{"formula": "bare C54-TiSi2(001) versus amorphous SiO2 with 4.1 OH per nm²", "case": "initial uptake of dimethylbis(methylcyclopentadienyl)hafnium with no inhibitor, precursor at 10 Pa", "xc": "transition-state theory on optB88-vdW//r²SCAN+rVV10 (no better than guessing on published processes)", "remark": "r2SCAN+rVV10 missed its lab check on sticking probabilities; first steps on ideal surfaces, not a film's selectivity; one patch of a glass that a learned potential made; the slab has a lower form; this approach missed its lab check on selectivity; uptake on TiSi2(001) may be too high", "log10(rate on TiSi₂(001) / rate on SiO₂) at 150 °C": 0.0, "log10(rate on TiSi₂(001) / rate on SiO₂) at 250 °C": 0.0, "log10(rate on TiSi₂(001) / rate on SiO₂) at 350 °C": 0.3}
{"formula": "amorphous Ta₂O₅ with 4.7 OH/nm²", "case": "reaction O-H* + Ru(PhEt)(Et-chd) → O-Ru(Et-chd)(PhEt·H)* (Ru(PhEt)(Et-chd) = (1-ethyl-1,4-cyclohexadiene)(ethylbenzene)ruthenium), 1.27 nm² slab cell, gas phase at 10 Pa", "xc": "transition-state theory on optB88-vdW//r²SCAN+rVV10", "remark": "r2SCAN+rVV10 missed its lab check on sticking probabilities; a lower path may exist; one patch of a glass that a learned potential made; the path runs on past a lower product; the product can fall back, so it assumes a further step that takes 1 s; the slab has a lower form; with estimated vibrations", "log10 of the site-normalised net rate (s⁻¹) at 150 °C, parallel reactions not considered": -8.3, "log10 of the site-normalised net rate (s⁻¹) at 250 °C, parallel reactions not considered": -7.2, "log10 of the site-normalised net rate (s⁻¹) at 350 °C, parallel reactions not considered": -8.3, "log10 of the site-normalised net rate (s⁻¹) at 450 °C, parallel reactions not considered": -9.4}
{"formula": "methylated amorphous SiO₂ as a model for SiOCH, with 2.8 Si–CH₃ nm⁻² and 1.4 OH nm⁻²", "case": "HCl adsorbed on a full inhibitor layer of acetic acid (bound by AcOH + OH* → C2H3O2* + H2O; 0.7 per nm²), A = 1.45 nm² per cell", "xc": "transition-state theory on rev-vdW-DF2//r²SCAN+rVV10", "remark": "r2SCAN+rVV10 missed its lab check on layers' densities and losses; one patch of a glass that a learned potential made; the slab may have a lower form", "Arrhenius activation energy for molecular desorption (250 °C) [eV]": 0.27, "log10 of the molecular desorption rate constant in s⁻¹ at 150 °C": 11.4, "log10 of the molecular desorption rate constant in s⁻¹ at 250 °C": 12.0, "log10 of the molecular desorption rate constant in s⁻¹ at 350 °C": 12.4, "log10 of the molecular desorption rate constant in s⁻¹ at 450 °C": 12.7}
{"formula": "bare (111) face of copper", "case": "bis(ethylcyclopentadienyl)ruthenium adsorbed on a full inhibitor layer of p-toluidine (bound by toluidine → C7H8N* + ½ H2; 4.0 per nm²), less one molecule per cell,, A = 1.48 nm² per cell", "xc": "r²SCAN+rVV10", "remark": "not checked against measurements", "adsorption energy of the intact molecule, negative when bound [eV]": -0.82}
{"formula": "wurtzite CoO(0001) with 5.7 bridging OH per nm² (a model of cobalt's native oxide)", "case": "H2 adsorbed on a full inhibitor layer of 3-hexyne (bound by hexyne + H* → C6H11*; 2.8 per nm²), 1.40 nm² cell", "xc": "HSE06-D3(BJ)//r²SCAN+rVV10", "remark": "r2SCAN+rVV10 missed its lab check on layers' densities and losses", "adsorption energy of the intact molecule, negative when bound [eV]": -0.06}
{"formula": "amorphous WO₃ with 4.1 OH per nm² (a model of tungsten's native oxide) on which MoOF₄ has reacted with a surface O-H* to give O-MoOF₃* and HF", "case": "reaction MoOF3* + H2 → MoHF3(OH)*, A = 1.46 nm² per cell", "xc": "HSE06-D3(BJ)//r²SCAN+rVV10", "remark": "not checked against measurements; one patch of a glass that a learned potential made; the precursor's own reaction is doubtful", "reaction energy before product desorption, relative to the separated reactants, with the surface annealed [eV]": 0.96}
{"formula": "OH-terminated hexagonal La₂O₃(0001) at a coverage of 10.0 OH nm⁻²", "case": "reaction [C4H9S]* + HfCl4 → Cl* + [C4H9S]HfCl3 at a full inhibitor layer of butanethiol (bound by BuSH + OH* → C4H9S* + H2O; 5.8 per nm²), 1.20 nm² slab cell, gas phase at 10 Pa", "xc": "transition-state theory on optB88-vdW//r²SCAN+rVV10", "remark": "not checked against measurements; a higher saddle may lie on the way; from a constrained structure, not a true saddle; other bonds change too; the slab has a lower form; the surface has many forms, and lower ones may exist; with estimated vibrations", "log10 of the site-normalised net rate (s⁻¹) at 150 °C, parallel reactions not considered": -26.6, "log10 of the site-normalised net rate (s⁻¹) at 250 °C, parallel reactions not considered": -21.9, "log10 of the site-normalised net rate (s⁻¹) at 350 °C, parallel reactions not considered": -18.8}
{"formula": "amorphous Al₂O₃ with 7.2 OH/nm²", "case": "reaction SiPh(OMe)3 → SiPh(OMe)2* + OMe* (with one of the surface's OH pulled off it and onto the Si, so that the unit has no bond to the surface; SiPh(OMe)3 = trimethoxy(phenyl)silane), 2.22 nm² slab cell, gas phase at 10 Pa", "xc": "transition-state theory on HSE06-D3(BJ)//r²SCAN+rVV10", "remark": "r2SCAN+rVV10 missed its lab check on sticking probabilities; a higher saddle may lie on the way; one patch of a glass that a learned potential made; the slab has a lower form; with estimated vibrations", "log10 of the first-order rate constant for reaction of the adsorbed species, in s⁻¹, at 250 °C": 1.4}
{"formula": "bare (0001) face of ruthenium", "case": "reaction [C2H5O]* + Ru(EtCp)(dmpd) → dmpd* + [C2H5O]Ru(EtCp) (Ru(EtCp)(dmpd) = (2,4-dimethylpentadienyl)(ethylcyclopentadienyl)ruthenium) at a full inhibitor layer of ethanol (bound by EtOH → C2H5O* + ½ H2; 5.7 per nm²), 1.57 nm² slab cell, gas phase at 10 Pa", "xc": "transition-state theory on r²SCAN+rVV10", "remark": "not checked against measurements; a higher saddle may lie on the way; an inhibitor lifts off the surface, over an unknown barrier; from a constrained structure, not a true saddle; with estimated vibrations", "log10(A / s⁻¹) for the reaction from the adsorbed state at 250 °C": 14.0, "log10 of the first-order rate constant for reaction of the adsorbed species, in s⁻¹, at 250 °C": -13.2}
{"formula": "bare (111) face of rhodium", "case": "reaction Hf(NMe2)4 → C8H23HfN4* + H* (by C-H scission; Hf(NMe2)4 = tetrakis(dimethylamido)hafnium) at a full inhibitor layer of (dimethylamino)trimethylsilane (bound by SiMe3(NMe2) → SiC5H14N* + ½ H2; 2.0 per nm²), less one molecule per cell,, A = 0.99 nm² per cell", "xc": "rev-vdW-DF2//r²SCAN+rVV10", "remark": "not checked against measurements; its electronic state is in doubt; r2SCAN+rVV10's magnetism here may be an artefact", "ΔETS (vs. separated reactants) [eV]": -0.58, "transition-state energy relative to the adsorbed state [eV]": 0.43, "increase in TS energy caused by the inhibitor, relative to the uninhibited surface, each at its best site [eV]": 2.27, "reaction energy from the separated reactants to the adsorbed products [eV]": -1.25}
{"formula": "bare (110) face of tungsten", "case": "reaction MoCl5 → MoCl4* + Cl* at a full inhibitor layer of aniline (bound by aniline → C6H6N* + ½ H2; 2.7 per nm²), 1.48 nm² slab cell, gas phase at 10 Pa", "xc": "transition-state theory on rev-vdW-DF2//r²SCAN+rVV10", "remark": "not checked against measurements; from a constrained structure, not a true saddle; its electronic state is in doubt; other bonds change too; the inhibitors move aside, over an unknown barrier; the product can fall back, so it assumes a further step that takes 1 s; with estimated vibrations", "log10 of the site-normalised net rate (s⁻¹) at 250 °C, parallel reactions not considered": -0.8, "log10 of the site-normalised net rate (s⁻¹) at 400 °C, parallel reactions not considered": -0.4, "log10 of the site-normalised net rate (s⁻¹) at 550 °C, parallel reactions not considered": -0.1}
{"formula": "amorphous HfO₂ with 6.7 OH/nm²", "case": "HfCl4 adsorbed on a full inhibitor layer of 1-hexyne (bound by BuCCH + OH* → C6H9* + H2O; 5.0 per nm²), less one molecule per cell,, A = 1.19 nm² per cell", "xc": "r²SCAN+rVV10", "remark": "it binds more strongly between the inhibitors; one patch of a glass that a learned potential made", "smallest separation between an Cl atom of the molecule and an H atom of an inhibitor [angstrom]": 2.76, "z-position of the precursor Hf relative to the top heavy atom of the undisturbed layer [angstrom]": -0.2, "net charge of the adsorbed molecule by Bader charge analysis [e]": 0.00}
{"formula": "hydroxylated monoclinic ZrO2(-111), with 4.5 bridging OH per nm², carrying the product of Mo(PhEt)2 → Mo(PhEt)* + PhEt", "case": "reaction Mo(PhEt)* + H2 → MoH(PhEt·H)*, A = 1.33 nm² per cell", "xc": "HSE06-D3(BJ)//r²SCAN+rVV10", "remark": "not checked against measurements; the path runs on past a lower product; the precursor's own reaction is doubtful", "reaction energy from the separated reactants to the adsorbed products [eV]": -0.50}
{"formula": "TiN(100) (clean surface)", "case": "H2 adsorbed on a full inhibitor layer of butyltrihydroxysilane (bound by Si(nBu)(OH)3 → SiC4H11O3* + ½ H2; 5.6 per nm²), A = 1.78 nm² per cell", "xc": "transition-state theory on r²SCAN+rVV10", "remark": "this method missed its lab check on layers' densities and losses", "log10 of the attempt frequency for molecular desorption in s⁻¹ at 250 °C": 11.5, "log10 of the molecular desorption rate constant in s⁻¹ at 150 °C": 12.2, "log10 of the molecular desorption rate constant in s⁻¹ at 250 °C": 12.1, "log10 of the molecular desorption rate constant in s⁻¹ at 350 °C": 12.0, "log10 of the molecular desorption rate constant in s⁻¹ at 450 °C": 11.9}
{"formula": "(110) face of molybdenum with a half monolayer of atomic oxygen adsorbed in threefold hollow positions (2×1 periodicity)", "case": "reaction MoCl5 → MoCl4* + Cl* at a full inhibitor layer of (dimethylamino)trimethylsilane (bound by SiMe3(NMe2) → SiC3H9* + C2H6N*; 1.1 per nm²), less one molecule per cell,, A = 1.82 nm² per cell", "xc": "rev-vdW-DF2//r²SCAN+rVV10", "remark": "not checked against measurements; other bonds change too", "reaction energy from the separated reactants to the adsorbed products [eV]": -3.83}
{"formula": "Si0.5Ge0.5(100)-(2×1), with one H on each dimer atom", "case": "reaction Ge-H* + MoCl5 → Ge-MoCl4* + HCl, 1.22 nm² cell", "xc": "rev-vdW-DF2//r²SCAN+rVV10", "remark": "r2SCAN+rVV10 missed its lab check on barriers; one random arrangement of the alloy", "transition-state energy relative to the adsorbed state [eV]": 0.54, "ΔETS (vs. separated reactants) [eV]": -0.26}
{"formula": "bare cubic TaN(100), distorted", "case": "3-hexyne adsorbed, 1.54 nm² cell", "xc": "r²SCAN+rVV10", "remark": "not checked against measurements; a structure isn't fully relaxed; the ideal slab's distortion is peculiar to this cell", "adsorption energy of the intact molecule, negative when bound [eV]": -2.47}
{"formula": "Si(100)-(2×1), with one H on each dimer atom, carrying the product of Mo(MeCp)(CO)2(NO) → Mo(MeCp)(CO)(NO)* + CO", "case": "reaction MoH(MeCp)(CO)(NO)* + H2 → MoH2(CO)(NO)* + MeCpH, 1.18 nm² slab cell, gas phase at 10 Pa", "xc": "transition-state theory on ωB97M-V//r²SCAN+rVV10", "remark": "not checked against measurements; a lower path may exist", "Arrhenius activation energy of the surface reaction starting from the adsorbed state at 250 °C [eV]": 1.54, "log10 of the first-order rate constant for reaction of the adsorbed species, in s⁻¹, at 250 °C": -5.8, "log₁₀ of the forward reaction rate per surface site (s⁻¹) at 250 °C, back reaction ignored": -12.6}
{"formula": "4H-SiC(0001) surface with one OH group bonded to each topmost Si", "case": "reaction O-H* + Hf(MeCp)2Me(OMe) → O-Hf(MeCp)2(OMe)* + CH4 (Hf(MeCp)2Me(OMe) = methoxo(methyl)bis(methylcyclopentadienyl)hafnium), A = 0.98 nm² per cell", "xc": "r²SCAN+rVV10", "remark": "this method missed its lab check on barriers; on the hexagonally stacked one of this polytype's two terraces; the saddle may be that of another motion", "transition-state energy relative to the adsorbed state [eV]": 1.18, "ΔETS (vs. separated reactants) [eV]": 0.35}
{"formula": "TiC(100) (clean surface)", "case": "reaction RuCp2 → Ru(C5H5)* + C5H5* (RuCp2 = bis(cyclopentadienyl)ruthenium), 1.21 nm² slab cell, gas phase at 10 Pa", "xc": "transition-state theory on rev-vdW-DF2//r²SCAN+rVV10", "remark": "this method missed its lab check on sticking probabilities; a lower path may exist; a structure isn't fully relaxed; the path was followed in a higher electronic state; with estimated vibrations", "log10 of the first-order rate constant for reaction of the adsorbed species, in s⁻¹, at 250 °C": -7.1}
{"formula": "amorphous Si₃N₄, surface groups: 4.3 NH₂/nm² + 4.3 NH/nm²", "case": "reaction [C6H5O]* + Ru(EtCp)2 → EtCp* + [C6H5O]Ru(EtCp) (Ru(EtCp)2 = bis(ethylcyclopentadienyl)ruthenium) at a full inhibitor layer of phenol (bound by phenol → C6H5O* + H*; 1.7 per nm²), less one molecule per cell,, 1.16 nm² slab cell, gas phase at 10 Pa", "xc": "transition-state theory on optB88-vdW//r²SCAN+rVV10", "remark": "not checked against measurements; from a constrained structure, not a true saddle; its edge-sharing tetrahedra may be unusually reactive; one patch of a glass that a learned potential made; the final products' energy is unknown; the slab has a lower form; with estimated vibrations", "log10 of the site-normalised net rate (s⁻¹) at 150 °C, parallel reactions not considered": -49.8, "log10 of the site-normalised net rate (s⁻¹) at 250 °C, parallel reactions not considered": -38.6, "log10 of the site-normalised net rate (s⁻¹) at 350 °C, parallel reactions not considered": -32.6}
{"formula": "native oxide of molybdenum, modeled as amorphous MoO₃ with 4.1 OH per nm²", "case": "reaction [C4H9S]* + Ru(tmm)(CO)3 → [C4H9S]Ru(tmm)(CO)2* + CO (Ru(tmm)(CO)3 = tricarbonyl(trimethylenemethane)ruthenium) at a full inhibitor layer of butanethiol (bound by BuSH + OH* → C4H9S* + H2O; 4.1 per nm²), 1.46 nm² slab cell, gas phase at 10 Pa", "xc": "transition-state theory on r²SCAN+rVV10", "remark": "not checked against measurements; from a constrained structure, not a true saddle; one patch of a glass that a learned potential made; with estimated vibrations", "log10 of the site-normalised net rate (s⁻¹) at 150 °C, parallel reactions not considered": -20.3, "log10 of the site-normalised net rate (s⁻¹) at 250 °C, parallel reactions not considered": -16.3, "log10 of the site-normalised net rate (s⁻¹) at 350 °C, parallel reactions not considered": -13.6}
{"formula": "amorphous TiO₂ with 4.1 OH/nm²", "case": "reaction O-H* + Si(nPr)(OMe)3 → O-Si(nPr)(OMe)2* + MeOH (Si(nPr)(OMe)3 = trimethoxy(propyl)silane), 1.46 nm² slab cell, gas phase at 10 Pa", "xc": "transition-state theory on rev-vdW-DF2//r²SCAN+rVV10", "remark": "this method missed its lab check on sticking probabilities; one patch of a glass that a learned potential made; the saddle covers only part of the step; the saddle may be that of another motion", "log10 of the site-normalised net rate (s⁻¹) at 150 °C, parallel reactions not considered": 1.2, "log10 of the site-normalised net rate (s⁻¹) at 250 °C, parallel reactions not considered": 0.2, "log10 of the site-normalised net rate (s⁻¹) at 350 °C, parallel reactions not considered": -0.4, "log10 of the site-normalised net rate (s⁻¹) at 450 °C, parallel reactions not considered": -0.9}